crystal	space group	case	theory	elastic stiffness coefficient c44 [GPa]	Hill-averaged Poisson ratio	aggregate compressional wave velocity VP [km/s]	polycrystalline transverse sound velocity [km/s]	elastic-constant Debye temperature TD [K]
SnPb2Si13	P-42m	-	GGA-PBEsol	54.48	0.253	5.752	3.305	385.5
Hg1 In1 Sb1 Se1	R3m	-	GGA-PBEsol	15.99	0.327	3.172	1.609	169.2
Ag1 Cu1 Hg1 Se4 Si1	I-4	-	PET-OMAD-S (machine-learned potential)	26.09	0.355	3.717	1.764	206.3
C1 Pb2 Sc4	I4/mmm	-	r²SCAN	30.58	0.239	4.688	2.744	325.3
Mg-Pt-Cu compound Mg4PtCu3	P4/mmm	-	SevenNet-0 (machine-learned potential)	46.37	0.390	4.104	1.740	233.8
Ti-Pt-Ga compound TiPtGa	P63/mmc	-	MACE-MPA-0 (machine-learned potential)	34.51	0.351	4.490	2.150	289.9
As2 Hf1 Sb2 Zr3	P3m1	-	SevenNet-0 (machine-learned potential)	53.65	0.377	4.070	1.810	215.7
Ti-W-Al compound Ti5W4Al	P4/mmm	-	EAM (force field)	98.42	0.317	5.303	2.746	357.0
AlGa3Te6	R-3	-	MACE-MPA-0 (machine-learned potential)	12.70	0.315	2.938	1.528	169.0
Lu-Ru compound LuRu	Pm-3m	-	r²SCAN	46.73	0.318	4.120	2.129	269.3
Zr-Fe-Co-Ga compound ZrFeCoGa	F-43m	-	optPBE-vdW	89.56	0.279	5.892	3.261	450.3
tantalum molybdenum oxide (Ta2MoO6)	P-31m	-	MACE-MPA-0 (machine-learned potential)	72.64	0.354	5.428	2.580	374.7
CoNi3Cu4	R3m	-	EAM (force field)	59.23	0.289	5.117	2.789	412.0
Co-Pt-Ni compound Co5Pt2Ni	R3m	-	PET-OMat-S (machine-learned potential)	80.94	0.292	5.241	2.839	407.9
Fe-Co-Al compound Fe6CoAl	P4/mmm	-	EAM (force field)	104.7	0.301	6.050	3.226	468.1
Zr2CrAu	P4/mmm	on the lattice of Zr2MoAu	MACE-MPA-0 (machine-learned potential)	24.86	0.360	3.526	1.647	206.1